Computed values

With DFT (LDA), we obtain for a neutral Nb vacancy in Ta2NbRu (Fm-3m) (32-atom cell) a density of states within about 0.4 eV of the Fermi level of 0.672 states/eV per atom.